{"compound": "K2Tl2Te2S", "space_group": "C2/m", "method": "r2SCAN+rVV10", "sunlight absorbed by an opaque piece [%]": 63, "daylight through a 10 nm film [%]": 65, "width of hyperbolic range [eV]": 0.75, "mean interband ε2 from 800 to 2500 nm": 13}
{"compound": "scandium gold germanide ScAuGe", "space_group": "P6_3mc", "method": "r2SCAN", "sunlight absorbed by an opaque piece [%]": 49, "daylight through a 10 nm film [%]": 16, "width of hyperbolic range [eV]": 0.00, "mean interband ε2 from 800 to 2500 nm": 18}
{"compound": "strontium aluminum silicide Sr3AlSi3", "space_group": "C2/m", "method": "r2SCAN", "sunlight absorbed by an opaque piece [%]": 56, "daylight through a 10 nm film [%]": 29, "width of hyperbolic range [eV]": 0.00, "mean interband ε2 from 800 to 2500 nm": 16}
{"compound": "RbKZn2BiAs", "space_group": "P3m1", "method": "r2SCAN+rVV10", "sunlight absorbed by an opaque piece [%]": 69, "daylight through a 10 nm film [%]": 42, "width of hyperbolic range [eV]": 0.00, "mean interband ε2 from 800 to 2500 nm": 3.5}